bare WC(0001), ending in W, reaction Hf(NMe2)4 → C8H23HfN4* + H* (by C-H scission; Hf(NMe2)4 = tetrakis(dimethylamido)hafnium), 0.88 nm² cell; RPBE//r2SCAN+rVV10 (remark: not checked against measurements); ΔE, separated reactants → adsorbed products: -1.42 eV
gaseous SeMeBr⁻, doublet, anion of: bromo(methyl)selenium; ωB97X-D3(BJ); Hirshfeld charge of the selenium atom: -0.26 e; methyl ligand Hirshfeld charge q(Me): -0.12 e; Hirshfeld charge of the bromine atom: -0.61 e; spin population (Hirshfeld) of the selenium atom: 0.67; Hirshfeld spin population of the methyl group: 0.04; spin population (Hirshfeld) of the bromine atom: 0.29
gaseous ZrCl2(NMe2)2, name: dichlorobis(dimethylamido)zirconium; binary-encounter-Bethe (BEB) theory on Hartree-Fock orbitals with an ωB97M-V threshold (remark: not checked against measurements; Hartree-Fock's electronic state may differ from DFT's); total electron-impact ionization cross section at the peak: 24.9 Å²; electron energy E_max at peak ionization cross section: 76 eV
3-atom Ag cluster on bare distorted cubic TaN(100), not reacted with the substrate; DFT (PBEsol) (remark: the same calculation in r2SCAN+rVV10 missed its lab check; a soft, vacancy-free slab, unlike the real crystal); energy of the heaped or upright form less the flat-lying form: 0.66 eV